α-quartz SiO2 [P3221], Va(O)-Va(O) pair, charge -1, spin 1/2, about C2 symmetry, nucleus: O with 2 Si at 1.62 Å, 6.03 Å from the atom with the most spin, mean of 2 alike; DFT-HSE06; ¹⁷O A-tensor eigenvalue of smallest magnitude -3.84 MHz; principal component of A(¹⁷O) with the second-largest magnitude -3.88 MHz; ¹⁷O A-tensor eigenvalue of largest magnitude -4.31 MHz; core spin-polarisation contribution to A_iso(¹⁷O) -0.01 MHz
clean tungsten (110) surface, bis(cyclopentadienyl)dihydridomolybdenum adsorbed on a full inhibitor layer of aniline (bound by aniline → C6H6N* + ½ H2; 2.0 per nm²), 1.48 nm² surface unit cell; r²SCAN+rVV10 (remark: not checked against measurements); non-dissociative adsorption energy (negative if bound) -1.35 eV
gas-phase reaction TiCp(OMe)3 + HF → TiCpF(OMe)2 + MeOH; r²SCAN-D4//PBE0-D3(BJ) (remark: not checked against measurements; the reactants first form a complex; the barrier from the reactants' complex may be much higher); Δ‡H (one step, 298 K, from separated reactants) -26.5 kJ mol⁻¹
Br-precovered Mo(110) (6.2 Br per nm²) with adsorbed H2, 1.12 nm² surface supercell; RPBE//rev-vdW-DF2 (remark: the same calculation in rev-vdW-DF2 missed its lab check on clean surfaces); adsorption energy, with more negative values meaning stronger binding -0.07 eV
amorphous In-Ga-Zn oxide (In:Ga:Zn = 2:1:1), Ga atom (neighbours O at 1.81, 1.86 and 1.97 Å; H at 1.56 Å; nearest metal Zn at 2.87 Å; 1.56 Å from the defect) at an O vacancy holding two H (charge 0; as two H on metals; the missing O was bonded to 2 Ga and 1 Zn; nearest metals Ga at 1.9 Å, Zn at 1.9 Å, Ga at 2.2 Å, Ga at 2.8 Å and In at 3.6 Å); r²SCAN ΔSCF (remark: not checked against measurements; a learned potential made the glass; includes a lasting rearrangement of the glass); Ga 2p XPS binding energy shift vs. the mean over Ga atoms in the defect-free film 0.28 eV
Mo_Zr in ZrSi2(021) (Si-terminated, site depth 1.1 Å), axes c < a < b; rev-vdW-DF2; height of the molybdenum atom over the uppermost atoms of the pristine surface -1.39 Å; off-centre displacement of the molybdenum atom 0.31 Å; distance from the molybdenum atom to its nearest silicon neighbor 2.53 Å; Bader charge of the molybdenum atom 0.28 e; maximum host-atom displacement 0.26 Å
initially bare rutile TiO2(110), after replacing 1.7 O per nm² by 2 Br each, reaction O(surface) + 2 HBr(g) → 2 Br(surface) + H2O(g), 1.15 nm² cell; rev-vdW-DF2//r²SCAN+rVV10 (remark: not checked against measurements; a rebuilt layer, which a real surface needn't reach; sensitive to the slab's thickness); mean energy of reaction for building up this coverage from zero -1.08 eV; incremental reaction energy, averaged from 0.9 per nm² up to this coverage -1.00 eV
gas-phase silylation Pt(MeCp)(CH3)3 + SiH2Cl2 → Pt(SiHCl2)(MeCp)(CH3)2 + CH4; ωB97X-D3(BJ); r(Pt–C) of the reacting bond in the first reactant 2.05 Å; Mayer bond order of the reacting Pt-C bond in the first reactant 0.95; q_Hirshfeld(Pt) in the first reactant 0.49 e; length of the reacting H–Si bond in the second reactant 1.47 Å; MBO(H–Si) for the reacting bond in the second reactant 0.94